DFT results

Crystal & Symmetry & Functional & Remark & Highest Γ-point phonon frequency [1/cm] \\
\hline
CdSbSnBr & Pmmn & SevenNet-l3i5 (machine-learned potential) & without LO-TO splitting & 130 \\